First-principles data

When a substrate-free TiO₂ film (tetragonal rutile, P42/mnm) with (110) orientation and 6 layers of cations (2×1 supercell, non-passivated, 1 Ta_Ti and 1 N_O in each 38 Å² cell, dopants placed in the second cation layer) is calculated with r²SCAN on r²SCAN+rVV10 geometries (remark: not checked against measurements), the solution energy (taking up monoclinic TaON and giving off rutile TiO2) is 0.509 eV per Ta and the ΔE_vac(doped) − ΔE_vac(undoped) with ΔE_vac taken as dopant-side face minus far face is 0.11 eV.
When a free-standing (001) film of 6 cation layers cut from polar orthorhombic (Pca21) Hf0.5Zr0.5O2 (polar axis c, Hf and Zr in alternate planes, 1×2 cell, with 2 × (OH⁻ added on the positive face and H⁺ added on the negative face), doped with 1 Ta for Hf and 1 N for O per 53 Å² cell, dopants in the outermost cation layer at the polarization's negative face) is calculated with r²SCAN on r²SCAN+rVV10 geometries (remark: not checked against measurements), the doping energy with monoclinic TaON as Ta reservoir and monoclinic HfO₂ as product phase is -0.670 eV per Ta.